Computed values

1. stannite Cu2CdSiTe4, Ag_Cu, site fraction 1/8: r2SCAN substitution energy 0.11 eV
2. L21 TaCo2Al, Mo_Ta, site fraction 1/8: PBEsol substitution energy 1.09 eV
3. MgBe2Te3 (Cc), Ga_Be (site 1 of 2), site fraction 1/12: PET-OMat-S (machine-learned potential) substitution energy 0.76 eV
4. stannite-type Cu2HgSiTe4, Ru_Hg, site fraction 1/4: HSE06 (remark: doubtful: it includes the strain energy of another functional's geometry) substitution energy 2.05 eV
5. Hf3Ta2NbN6 (P3m1), O_N (site 4 of 6), site fraction 1/24: r2SCAN substitution energy -0.96 eV
6. In3Ga5As8 (Fmm2), Sn substituting for As (next to 4 Ga), 1 in 16: LDA (remark: doubtful: it includes the strain energy of another functional's geometry) substitution energy 1.23 eV
7. KLaGeSe4 (P21), Br_Se (site 4 of 4), site fraction 1/16: MACE-MPA-0+D3(BJ) (machine-learned potential) substitution energy -0.23 eV
8. NbMn4In (F-43m), Pb_In, site fraction 1/4: PBEsol substitution energy 1.16 eV